Calculated properties

calcium metaborate-I, compare: structure by LDA against the same structure relaxed again → energy in LDA above the lower structure in its try's report 59 meV per atom
hexagonal PrPdZn (No. 189), compare: structure by LDA against the same structure relaxed again → energy in LDA above the lower structure in its try's report 17 meV per atom